Computed values

formula	case	theory	remark	result
amorphous WO3 with 4.1 OH per nm² (a model of tungsten's native oxide)	reaction O-H* + MoO2Cl2 → O-MoO2Cl* + HCl, 1.46 nm² cell	ωB97M-V//r2SCAN+rVV10	not checked against measurements; one patch of a glass that a learned potential made	ΔE<sub>rxn</sub> (separated reactants → separated products, surface annealed) -0.26 eV
Si<sub>3</sub>N<sub>4</sub> (amorphous, surface F: 4.3 nm⁻², surface NH: 4.3 nm⁻²)	etch step (*N)2SiF2 + FNO(g) → (*N)SiF3 + *N(NO) (FNO breaking the Si-N back bond; once the site has reacted with 1 HF), at the Si that starts bonded to F at 1.58, F at 1.58, N at 1.72 and N at 1.74 Å, whose 1.72 Å bond breaks, 1.16 nm² cell	rev-vdW-DF2//r2SCAN+rVV10	not checked against measurements; its edge-sharing tetrahedra may be unusually reactive; one patch of a glass that a learned potential made; one site of one small amorphous model; the surface is metastable, as it has a lower form	energy of the product state with respect to the non-interacting reactants -0.96 eV
bare Pt(111)	reaction HfCp2Cl2 → Hf(C5H5)2Cl* + Cl* (HfCp2Cl2 = dichlorobis(cyclopentadienyl)hafnium), 1.07 nm² cell	r2SCAN+rVV10	not checked against measurements; its electronic state is in doubt	E(adsorbed products) − E(separated reactants), with the surface annealed -1.57 eV
step Al(N(CH<sub>3</sub>)<sub>2</sub>)* → Al* + N(CH<sub>3</sub>)<sub>2</sub>* on the (110) face of IrAl, Al/Ir-terminated	-	r2SCAN+rVV10//rev-vdW-DF2	this method puts whole depositions too far uphill	ΔE of reaction with adsorbates at infinite separation 0.92 eV